{"formula": "monoclinic HfO2(-111) hydroxylated to 2.3 bridged and 2.3 terminal OH groups/nm²", "case": "Si atom (bonded to 2 Cl, and to O of the surface) of intact adsorbed SiCl2, θ = 0.76 nm⁻²", "xc": "PBEsol ΔSCF on r²SCAN+rVV10 geometries", "remark": "not checked against measurements; at best metastable, as a reacted form is lower", "core-level Si 2p3/2 binding-energy shift (relative to Si bonded to 2 Cl in gaseous SiCl2) [eV]": -2.59}
{"formula": "α-cristobalite SiO2(101) surface with 2.4 OSi(CH3)3 and 2.4 OH groups per nm²", "case": "Si atom (bonded to 2 H, and to O of the surface) of intact adsorbed SiH2, θ = 0.61 nm⁻²", "xc": "r²SCAN ΔSCF on r²SCAN+rVV10 geometries", "remark": "not checked against measurements; one of several forms of this termination; at best metastable, as a reacted form is lower", "core-level Si 2p3/2 binding-energy shift (relative to Si bonded to 2 H in gaseous SiH2) [eV]": -3.22, "initial-state part of the Si 2p3/2 shift (relative to Si bonded to 2 H in gaseous SiH2) [eV]": -1.48, "final-state (screening) part of the Si 2p3/2 shift (relative to Si bonded to 2 H in gaseous SiH2) [eV]": -1.74}